Calculated properties

Formula	Space group	Case	Method	Result
GeSeS	P42mc	-	vdW-DF-cx	calculated band-gap energy 0.00 eV
BaGa3AlThN6	P1, triclinic	-	GGA-PBEsol	magnetic moment 0.00 μB/atom
TlAgTi2V2O10	Pna2_1, orthorhombic	-	r2SCAN+U	mass per unit volume 4.66 g/cm^3; formation energy ΔEcp relative to the most competing phases 39 meV/atom
Li2Au2SnSb	P-4m2	wavelength: 633, thickness: 10	GGA-PBEsol	yellowness (b*) 45; chroma C* 45; integrated solar absorptance A_sol of an optically flat surface 29 %; visible light transmission (VLT) at 10 nm film thickness 63 %; spectral width of the hyperbolic region 0.00 eV; difference in %R between polarizations (λ = 633 nm) 5 points